Computed values

We ran r²SCAN on Ga3MgSc5 (P6_3/mcm) and found that its enthalpy of formation is -0.54 eV/atom. We ran r²SCAN on La4CoCu2 (C2/m) and found that its enthalpy of formation is -0.03 eV/atom. When Ca6Ga5Mg (Cmmm) is calculated with r²SCAN, the enthalpy of formation is -0.42 eV/atom. When AlFeIr2 (P4/mmm) is calculated with r²SCAN, the enthalpy of formation is -0.60 eV/atom.